According to ωB97M-V/SMD//B3LYP-D4 with no outer waters, the complexation reaction [Al(C$_3$H$_2$O$_4$)(H$_2$O)$_4$]⁺ + C$_3$H$_2$O$_4$²⁻ → [Al(C$_3$H$_2$O$_4$)$_2$(H$_2$O)$_2$]⁻ + 2 H$_2$O in water (ligand, in any protonation state: malonate) (remark: this method missed its lab check; the method's mean absolute error on like measurements is 8.1 log units) has a base-10 logarithm of the binding constant K at 25 °C of 19.8 and a standard free energy of reaction (ΔG°_r, 25 °C) of -113.1 kJ/mol.

According to RPBE//r2SCAN+rVV10, bare Cu(111) following sulfur adsorption, 9.1 × 10¹⁴ cm⁻² S added (periodic surface cell, 0.66 nm² in area) (remark: a rebuilt layer, which a real surface needn't reach; r2SCAN+rVV10 missed its lab check on level shifts) has an electronic work function of 5.23 eV and a work function change relative to the unmodified surface of 0.57 eV.

According to r2SCAN meta-GGA, an In atom (bonded to 7 O; to 6 O without the defect; 3.11 Å from the defect) at interstitial H (charge +1; as a hydroxyl; nearest metals Zn at 2.5 Å, In at 2.6 Å, In at 2.6 Å, In at 2.7 Å and Ga at 2.9 Å) in amorphous InGaZnO4 of low density (5.53 g/cm³) (remark: such values missed their lab check, which had only other elements; a learned potential made the glass) has a C_Q(¹¹⁵In) of 216 MHz and an asymmetry η$_Q$ of the quadrupole coupling tensor of 0.66.

According to RPBE, an O dangling bond (backed by one Si) near the interface of SiO2 on Si(001) (3.8 Å into the amorphous SiO2 from interface 1, total charge 0, reaction: O-H + H′2 → O-H′ + HH′) (remark: one path at one site in one model; the reactants have a lower arrangement; the same calculation in HSE06 missed its lab check) has an activation energy of the forward reaction of 2.60 eV and a reaction energy of -0.19 eV.

At the r2SCAN meta-GGA level, Ga$_{Si}$–V$_{Si}$ in silicon-I (M$_{tot}$ = 0 μ_B at q = +1, M$_{tot}$ = 1 μ_B at q = 0) (remark: the carrier changes its orbital on the way; such barriers missed their lab check, and real ones can be far lower) shows an electron capture barrier from Marcus theory (initial charge state +1) of 0.84 eV, an E$_b$,p (classical, CC diagram, q = 0 before capture) of 0.00 eV and a Marcus barrier for valence-band hole capture by the 0 charge state of 0.00 eV.

At the PBE0-D3(BJ) level, the gas-phase reaction Hf(NMe2)3(NEtMe) → HfH(NMe2)3 + MeN=CHMe (remark: not checked against measurements) shows a ΔH_298K for the reaction of 178.8 kJ/mol and a ΔS$_{rxn}$ at 298 K and 1 bar of 172 J/(mol K).

According to DD-r2SCAN, Y on In's site in bixbyite In2O3 (Ia-3) (in its lowest form at each charge) (remark: not checked against measurements) has a lowest principal elastic dipole moment at charge 0 (positive sign: defect expands the lattice) of 4.2 eV, a second-largest principal component of the elastic dipole tensor for charge state 0 (positive if the defect expands the lattice) of 6.0 eV and a largest eigenvalue of the defect force-dipole tensor at charge 0 (positive when the defect expands the lattice) of 6.8 eV.

At the r2SCAN-D4/SMD//B3LYP-D4 with no outer waters and a literature proton hydration energy level, the ionization equilibrium [VOF$_2$(HF)(H$_2$O)$_2$]⁺ ⇌ H⁺ + [VOF$_3$(H$_2$O)$_2$] in aqueous media (remark: the same calculation in ωB97M-V/SMD missed its lab check; the method's mean absolute error on like measurements is 4.0 log units) shows an acid dissociation constant (pKa) at 25 °C of -19.8.

According to ωB97M-V/SMD//B3LYP-D4, In–As bond oxidation in InCl$_2$(H$_2$O)-AsH$_2$ (InAs cluster model) by aqueous Br$_2$ (concerted oxidation with 3 additional explicit waters, etchant concentration 1 mol L⁻¹) (remark: this method missed its lab check; no saddle was found, so a constrained structure stands in for it; includes the metal's uptake of water; the metal may hold too few waters) has an electronic energy of the transition state relative to the separated reactants (In-Br forms, As-Br forms, In-As breaks and Br-Br breaks) of -41.6 kJ/mol.

According to r2SCAN+rVV10, w-AlN with 16.7% Sc on the cation sublattice, ordered as complete columns parallel to c (Al$_{40}$Sc$_8$N$_{48}$ periodic cell, no epitaxial constraint, relaxed lattice, free of domain walls) has a piezoelectric coefficient d$_{33}$ of 9.7 pm/V, a piezoelectric coefficient d$_{31}$ of -3.7 pm/V, a piezoelectric coefficient d$_{15}$ of -2.6 pm/V and a d$_{33}$,f of a substrate-clamped film along the c axis of 6.70 pm/V.

According to optB88-vdW//rev-vdW-DF2, CH$_3$NH$_2$* → CH$_3$* + NH$_2$* on Hf/N-terminated HfN(100) (remark: the same calculation in rev-vdW-DF2 missed its lab check; the program warned about an electronic state) has an activation barrier relative to the adsorbed reactant of 1.43 eV and a transition-state energy referenced to the vapour-phase reactant of 0.15 eV.

At the ωB97X-D3(BJ) level, an intermediate of the gas-phase reaction RuCp2 + SiF(OSiH3)3 → RuCpF + Si(OSiH3)3(cyclo[CHCHCHCHCH]) (singlet, with both the old and the new bonds; second reactant: a molecular model of a fluoride; surface modeled: silica) shows a d(Si–C) for the bond formed by the reaction of 1.91 Å and a MBO of the Si–C bond that forms in the reaction of 0.91.

At the RPBE level, H$_2$O$_2$ adsorbed on the clean RuAl(110) surface (adsorbed without dissociation, 1.00/nm²) (remark: the same calculation in r2SCAN+rVV10 missed its lab check; at best metastable, as a reacted form is lower in r2SCAN+rVV10) shows an adsorption energy E$_{ads}$ (negative = exothermic) of -0.26 eV.

At the HSE06 hybrid DFT level, the point defect Mn$_{W}$ in 2H-tungsten diselenide (P6$_3$/mmc) shows a Mn–Se nearest-neighbour bond length for charge +1 of 2.46 Å, a Mn displacement from the ideal lattice site, charge state +1 of 0.01 Å, a Mn–Se nearest-neighbour bond length for charge 0 of 2.46 Å, a Mn displacement from the ideal lattice site, charge state 0 of 0.08 Å, a Mn–Se nearest-neighbour bond length for charge -1 of 2.44 Å and a Mn displacement from the ideal lattice site, charge state -1 of 0.11 Å.

At the r2SCAN ΔSCF on r2SCAN+rVV10 geometries level, a surface Ru atom (bonded to H and 9 Ru, and to B of the adsorbate; 1.2 Å below the adsorbate-free surface's top heavy atom) beside intact adsorbed BH3 on Ru(0001) with one hcp-bound O atom per four top-layer Ru atoms (2×2 periodicity) (surface coverage 0.99 nm⁻²) (remark: its lab check passed, but had no case like this; at best metastable, as a reacted form is lower) shows an E$_B$(Ru 3d5/2) (E$_F$ = 0, calibrated to one experimental line) of 279.71 eV, a Ru 3d5/2 CLS relative to the substrate component of -0.29 eV, a Ru 3d5/2 initial-state shift vs. the substrate line of -0.30 eV and a final-state (screening) contribution to the Ru 3d5/2 binding energy shift from the substrate line of 0.01 eV.

At the DFT-LDA level, Ruddlesden-Popper Sr4Ti3O10 ((001) film at +1% biaxial strain, space group Cmce, the ideal Ruddlesden-Popper cell's axes a ≤ b) (remark: not checked against measurements; one mode may be slightly unstable) shows a unit-cell edge length a of 3.888 Å, a unit cell parameter b of 3.888 Å, a c of 27.555 Å, a V/Z of 208.22 Å3 and a mean octahedron–anion–octahedron bond angle of 175.2 °.

At the RPBE + dilute-defect thermodynamics level, interstitial Si in W5Si3 (I4/mcm) (in an open site, not as a dumbbell, lowest such form found) (remark: not checked against measurements) shows an effective formation energy at 300 °C in the stoichiometric crystal of 5.08 eV, an apparent activation energy of defect formation at 300 °C for a 0.2 at.% Si excess of 4.49 eV and an apparent activation energy of defect formation at 300 °C for a 0.2 at.% W excess of 5.30 eV.

At the r2SCAN meta-GGA level, the point defect Ru$_{i}$ in titanium carbide (Fm$\bar{3}$m) shows a partial charge on ruthenium from Bader analysis of -0.43 e, a Ru site moment, m(Ru) of 0.0 μB, a relaxation volume ΔV$_{rel}$ of 20.9 Å3, a closest Ru-C contact of 2.20 Å and a closest Ru-Ti contact of 2.20 Å.

At the ωB97M-V//ωB97X-D3(BJ) level, the gas-phase ion-pair formation e⁻ + Si2Br6 → SiBr3⁺ + SiBr3⁻ + e⁻ (parent molecule: hexabromodisilane) (remark: not checked against measurements) shows a 0 K thermochemical threshold energy of 7.51 eV.

At the r2SCAN+rVV10//rev-vdW-DF2 level, adsorbed cyclic C(CH$_2$)CHCHCHCH on the Al$_3$Sc(111) surface exposing both Al and Sc (remark: the same calculation in rev-vdW-DF2 missed its lab check on binding energies) shows a ΔG of adsorption at 200 °C and a pressure of 10 Pa, harmonic adsorbate model of -1.24 eV, a ΔG of adsorption at 300 °C and a pressure of 10 Pa, harmonic adsorbate model of -0.96 eV and a ΔG of adsorption at 400 °C and a pressure of 10 Pa, harmonic adsorbate model of -0.69 eV.

According to r2SCAN meta-GGA, an O atom (bonded to 2 In and 2 Zn; 2.42 Å from the defect) at an O vacancy (charge +2; the missing O was bonded to 4 In; nearest metals In at 1.7 Å, In at 2.1 Å, In at 2.3 Å, In at 2.5 Å and Zn at 3.2 Å) in amorphous In-Ga-Zn-O (In:Ga:Zn = 5:1:6) (remark: such values missed their lab check; a learned potential made the glass; includes a lasting rearrangement of the glass) has a C_Q (e²qQ/h) of ¹⁷O of 1.99 MHz and an asymmetry η$_Q$ of the quadrupole coupling tensor of 0.48.

At the r2SCAN with HSE06 band edges level, the point defect Li$_{Hf}$ in hafnium oxide (Pca2$_1$) (remark: the host's gap may be too narrow; the carriers probably lie mostly on the host's atoms) shows a (3-/-) thermodynamic transition level above the valence band edge of 1.57 eV and a (3-/-) thermodynamic transition level below the conduction band edge of 4.51 eV.

At the DFT-LDA level, perovskite SrTiO$_3$ (1 V_Sr + 2 H_i, 4-f.u. supercell) (minimum-energy arrangement among those tried, cell and ions relaxed to zero stress, Cm, pseudocubic directions a ≤ b ≤ c, single-domain state, fixed cell, 0 K) (remark: the same calculation in r2SCAN+rVV10 missed its lab check; a very soft mode makes the permittivity uncertain along one axis; functionals disagree over twofold along one direction; the cell is polar, so this may be a frozen ferroelectric's response; omits the quantum motion that keeps real SrTiO3 non-polar) shows a lowest principal static k-value of 31.4, a second-largest principal static dielectric constant of 32.6 and a maximum principal static relative permittivity of 1260.

At the r2SCAN+rVV10//rev-vdW-DF2 level, the reaction Co(acac)* → Co(CH3C(O)CHC(CH2)O)* + H* on Al/Co-terminated CoAl(110) (acac: acetylacetonate) (remark: the same calculation in rev-vdW-DF2 missed its lab check; the energy of spin polarization is rev-vdW-DF2's; the program warned about an electronic state; the slab's lower magnetic state isn't used) shows an activation barrier relative to the adsorbed reactant of 0.86 eV.

At the BEEF-vdW on rescaled rev-vdW-DF2 geometries level, S in place of one W atom 1.2 Å below the Si-terminated tetragonal WSi2(112) surface (S relaxes off the site) (remark: the same calculation in rev-vdW-DF2 missed its lab check on pure metals; metastable, as the impurity lies over 1 eV lower away from the site) shows a substitution energy of S for W (S referenced to gas-phase H$_2$S minus H$_2$, W to solid W) of 2.41 eV and a segregation energy relative to the equivalent site 5.1 Å below the surface (negative if this site is favored) of -2.03 eV.

According to ωB97M-V//PBE0-D3(BJ), the gas-phase reaction Sr(thd)2 → Sr(thd) + thd (thd: 2,2,6,6-tetramethyl-3,5-heptanedionato) (remark: not checked against measurements) has an enthalpy of bond dissociation at 298 K of 502.3 kJ/mol, a ΔG$_r$ at 298 K and 1 bar of 436 kJ/mol, a ΔG$_r$ at 500 K and 1 bar of 388 kJ/mol and a ΔG$_r$ at 700 K and 1 bar of 340 kJ/mol.

According to r2SCAN+rVV10, one magnesium atom on free-standing graphene with a six-atom hole (one ring) whose 6 rim atoms each carry one fluorine atom (remark: this method missed its lab check; a lower state that displaces an atom of the sheet isn't counted) has a depth of the deepest binding site below the free-atom energy (positive if bound) of 1.40 eV, a relative energy of the deepest site (zero: Mg atom in its bulk) of 0.41 eV and an energy at the global minimum site vs. adatom on the pristine sheet of -1.26 eV.

At the r2SCAN+rVV10 level, the band of the symmetric Si-O stretch of O bonded to two Si (mixed with the skeletal bend at Si bonded to C and three O; motion of the slab's own bonds; one mode per cell) at the reacting site after the step O-H* + Si(nPr)(OMe)3 → O-Si(nPr)(OMe)2* + MeOH on α-cristobalite SiO$_2$(101) slab bearing 4.9 single silanols (≡Si-OH) per square nanometer of surface (computational cell 1.6 nm² in area) (remark: such values missed their lab check in r2SCAN+rVV10; the product may have lower forms; less sure, as it couples to atoms that were held) shows a vibrational frequency in the harmonic approximation of 759 cm-1.

According to HSE06 hybrid DFT, the point defect B$_{i}$ in HZO (P2$_1$) (alloy with ordered site occupancies) has a B–O nearest-neighbour bond length for charge +3 of 1.45 Å and a B–O nearest-neighbour bond length for charge -1 of 1.48 Å.

At the r2SCAN meta-GGA level, polar orthorhombic (Pca21) ZrO2 with uncompensated vacancies on 3.12% of the O sites ((001) film at -2% biaxial strain, Zr32O62 cell, single domain, axis 1 the long one and 3 along the polarization as counted from fluorite) (remark: not checked against measurements) shows an elastic tensor component C$_{44}$ of 89 GPa, an elastic tensor component C$_{55}$ of 96 GPa and an elastic tensor component C$_{66}$ of 141 GPa.

At the r2SCAN+rVV10 level, polar orthorhombic (Pca21) Hf0.5Zr0.5O2 with Pb on 6.25% of the cation sites and compensating vacancies on 3.12% of the O sites (stress-free, one quasi-random Hf15Zr15Pb2O62 cell) shows a Born effective charge Z* of Pb (average) of 3.37 e, a Born effective charge Z* of Hf (average) of 5.25 e, a Born effective charge Z* of Zr (average) of 5.33 e and a Born effective charge Z* of O (average) of -2.67 e.

At the PBEsol (partly with r2SCAN force constants) + T-matrix and Boltzmann transport level, B on Al's site in zinc-blende AlP (F-43m) (neutral, 1e20 defects/cm³) (remark: the same calculation in r2SCAN missed its lab check) shows a k$_L$ (T = 300 K, boundary scattering length 20 nm) of 9.69 W/mK, a k$_L$ (T = 300 K, boundary scattering length 100 nm) of 20.0 W/mK and a k$_L$ (T = 300 K, boundary scattering length 1000 nm) of 38.2 W/mK.